Simulation summary

## Sr0.75Ca0.25WO4 (space group I41/a), random alloy
DFT-r2SCAN results
ΔE_mix: 4.5 meV atom⁻¹
alloy interaction parameter: 0.145 eV per shared site
density: 6.29 g/cm³
volume expansion relative to Vegard's rule: 0.1 %

## V0.75Zr0.25N (space group Fm-3m, no. 225), random alloy
DFT-r2SCAN results
ΔE_mix: 27.9 meV atom⁻¹
alloy interaction parameter: 0.297 eV per shared site
density: 6.26 g/cm³
volume expansion relative to Vegard's rule: 3.1 %

## Fe3B0.5C0.5 (space group Pnma, no. 62), random alloy
DFT-r2SCAN results
ΔE_mix: 8.7 meV atom⁻¹
alloy interaction parameter: 0.139 eV per shared site
total spin moment per atom: 1.79 Bohr magnetons per atom
density: 7.59 g/cm³
volume expansion relative to Vegard's rule: 0.1 %

## Mo(Se0.111S0.889)2 (space group P63/mmc, no. 194), random alloy
r2SCAN+rVV10 results
ΔE_mix: 0.9 meV atom⁻¹
alloy interaction parameter: 0.013 eV per shared site
density: 5.13 g/cm³
volume expansion relative to Vegard's rule: 0.2 %

## Sr(Gd0.375Y0.625)2O4 (space group Pnma, no. 62), random alloy
DFT-r2SCAN results
ΔE_mix: 1.1 meV atom⁻¹
alloy interaction parameter: 0.017 eV per shared site
total spin moment per atom: 0.00 Bohr magnetons per atom
density: 6.09 g/cm³
volume expansion relative to Vegard's rule: 0.0 %

## FePt0.25Pd0.75 (space group P4/mmm, no. 123), random alloy
DFT-r2SCAN results
ΔE_mix: -5.6 meV atom⁻¹
alloy interaction parameter: -0.059 eV per shared site
total spin moment per atom: 1.76 Bohr magnetons per atom
density: 11.13 g/cm³
volume expansion relative to Vegard's rule: 0.1 %

## InN0.977Sb0.023 (space group P63mc, no. 186), random alloy
DFT-r2SCAN results
ΔE_mix: 32.6 meV atom⁻¹
alloy interaction parameter: 2.939 eV per shared site
density: 6.86 g/cm³
volume expansion relative to Vegard's rule: -0.3 %

## Zn0.75Mg0.25Al2O4 (space group Fd-3m), random alloy
DFT-r2SCAN results
ΔE_mix: -0.5 meV atom⁻¹
alloy interaction parameter: -0.020 eV per shared site
density: 4.36 g/cm³
volume expansion relative to Vegard's rule: 0.0 %

## Mn0.75Ta0.25CoGe (space group Pnma, no. 62), random alloy
DFT-r2SCAN results
ΔE_mix: 23.3 meV atom⁻¹
alloy interaction parameter: 0.374 eV per shared site
total spin moment per atom: 1.17 Bohr magnetons per atom
density: 8.98 g/cm³
volume expansion relative to Vegard's rule: 1.9 %

## Sr0.75Ca0.25Ta2O6 (space group Pnma, no. 62), random alloy
DFT-r2SCAN results
ΔE_mix: 3.1 meV atom⁻¹
alloy interaction parameter: 0.150 eV per shared site
density: 7.58 g/cm³
volume expansion relative to Vegard's rule: 0.1 %

## ZrC0.233N0.767 (space group Fm-3m, no. 225), random alloy
DFT-r2SCAN results
ΔE_mix: -32.8 meV atom⁻¹
alloy interaction parameter: -0.366 eV per shared site
density: 7.07 g/cm³
volume expansion relative to Vegard's rule: 0.1 %

## Gd0.25Ho0.75TaO4 (space group P2/c, no. 13), random alloy
DFT-r2SCAN results
ΔE_mix: 1.1 meV atom⁻¹
alloy interaction parameter: 0.037 eV per shared site
net ms (excl. Ho 4f): 0.00 Bohr magnetons per atom
density: 9.24 g/cm³
volume expansion relative to Vegard's rule: 0.0 %